Computed values

BiTbSe₃ [R3m]
functional: a thermal average over PBEsol's bands (fitted to HSE06's)
electron conductivity effective mass (HSE06): 0.345 m_0